DFT results

HSE06 predicts that a Se dopant on an As site complexed with a Ga vacancy in zinc blende gallium arsenide (F-43m, cubic) (most stable geometry for each charge state) (remark: the spin is unsure; it may have changed its form) has an ε(0/-1) − E_VBM at -2% (001) biaxial strain, lowest-energy orientation of 0.145 eV.